Computed values

1. Zr6RuIn2 (P-62m): DFT-PBEsol electronic DOS in a window of about ±0.2 eV centered on the Fermi energy 1.130 states/eV per atom, Voigt–Reuss–Hill shear modulus 43.56 GPa, VRH-averaged elastic modulus E 115.5 GPa, C11 170.7 GPa, C12 92.88 GPa, C13 77.05 GPa